Calculated properties

compound	case	functional	remark	result
a-InGaZnO4 (low density, 5.53 g/cc)	O atom (bonded to 2 Ga and 1 Zn; 1.83 Å from the defect) at interstitial H (charge -1; as a hydroxyl; nearest metals Ga at 2.4 Å, Zn at 2.5 Å, Zn at 2.5 Å, Zn at 2.9 Å and Ga at 3.1 Å)	DFT-r2SCAN	not checked against measurements; a learned potential made the glass; it may ionize in a larger cell; metals trap two of the electrons, and in HSE06 such forms are almost never as stable as charge +1; includes a lasting rearrangement of the glass; without the cell's charged background, about 0.2 eV higher per unit of positive charge; with the core hole its sign may differ	initial-state O 1s core-level shift (CLS) from the mean O binding energy in the defect-free film -0.16 eV; initial-state ΔBE(O 1s) vs. the same atom without the defect 0.05 eV
bare W(110) surface	tricarbonyl(cycloheptatriene)molybdenum adsorbed on a full inhibitor layer of bis(dimethylamino)dimethylsilane (bound by SiMe2(NMe2)2 → SiC4H12N* + C2H6N*; 1.3 per nm²), 1.48 nm² cell	transition-state theory on r2SCAN+rVV10	not checked against measurements; it binds more strongly between the inhibitors; with estimated vibrations	Arrhenius activation energy for molecular desorption (250 °C) 0.51 eV; base-10 logarithm of the Arrhenius A factor for non-dissociative desorption in s⁻¹ at 250 °C 17.9; log10[k_des,mol (s⁻¹)] at 150 °C 11.8; log10[k_des,mol (s⁻¹)] at 250 °C 13.0
bare Ru(0001)	C atom (bonded to 2 H, C and S) of intact adsorbed EtSH, coverage 0.99 per nm²	r2SCAN ΔSCF on r2SCAN+rVV10 geometries	its lab check passed, but had no case like this; at best metastable, as a reacted form is lower	C 1s BE (vs. EF, one-point calibration to experiment) 285.02 eV
2×1-reconstructed (100) face of silicon with one hydrogen atom chemisorbed on every dimer atom	band of the rock of CH3 bonded to N (the 3rd highest in wavenumber of 3 such; 4 modes per cell) at the reacting site after the step Si-H* + HfCp(NMe2)3 → Si-Hf(C5H5)(NMe2)2* + HNMe2, 1.2 nm² cell	r2SCAN+rVV10	the product may have lower forms	intensity-weighted band centre (harmonic) 1076 1/cm; harmonic freq. (deuterated, H → D) 828 1/cm
gaseous HfI2	name: hafnium diiodide	CCSD(T)//ωB97X-D3(BJ)	not checked against measurements; probably a little low, as the bonds to iodine come out too short	EA_v 1.37 eV; negative-ion vertical detachment energy 1.53 eV
amorphous indium gallium zinc oxide with an atomic ratio of In:Ga:Zn = 10:1:1	O atom (bonded to 3 In and 1 Ga; 3.69 Å from the defect) at an O vacancy (charge 0; the missing O was bonded to 2 In and 1 Ga; nearest metals In at 1.7 Å, In at 1.8 Å, Ga at 2.2 Å, In at 3.6 Å and Zn at 3.8 Å)	LAK on r2SCAN geometries	such values missed their lab check; a learned potential made the glass; it may ionize in a larger cell	C_Q (e²qQ/h) of ¹⁷O -1.82 MHz
gas-phase reaction cyclo[CH(CH2CH3)CH2CH2CH2CH2CH2] → cyclo[CH(CH2)CH2CH2CH2CH2CH2] + CH3	-	r2SCAN+rVV10//PBE0-D3(BJ)	not checked against measurements	298 K enthalpy of reaction 336.8 kJ/mol
gaseous InMe(dmp)⁻	singlet, anion of: (3-dimethylaminopropyl)(methyl)indium	ωB97X-D3(BJ)	-	zero-point vibrational energy 5.453 eV
gaseous RhMe(CO)4	name: tetracarbonyl(methyl)rhodium	binary-encounter-Bethe (BEB) theory on Hartree-Fock orbitals with an ωB97M-V threshold	not checked against measurements; Hartree-Fock's electronic state may differ from DFT's	peak total electron-impact ionisation cross-section 18.1 Å²; position of the maximum in the electron ionisation cross-section 90 eV
the reaction RhCp(CO)2* + O* → RhCp(CO)* + CO2* on Rh(111) precovered with 10.2 O per nm²	1.57 nm² cell	rev-vdW-DF2	this method missed its lab check on clean surfaces' barriers	transition-state energy relative to the separately adsorbed reactants 1.15 eV
Si-N bond-breaking step in wet etching of SiCN (modeled by the Si(OH)3-NHSi(CH3)3 cluster) by liquid water	3 further explicit waters, in pure water, associative path	ωB97M-V/SMD//B3LYP-D4	this method missed its lab check; ωB97M-V's Si-N barriers are far below those from measured etch rates	Gibbs energy of activation at 25 °C taken as the largest increase from the reactants or any preceding minimum 82.2 kJ/mol; decadic logarithm of the Eyring–Polanyi rate per bond in s⁻¹ at 25 °C in neat water -1.6
the reaction H2O* + F* → HF* + OH* on Mo(110)	-	optB88-vdW//rev-vdW-DF2	not checked against measurements	energy of reaction with all species adsorbed separately 0.28 eV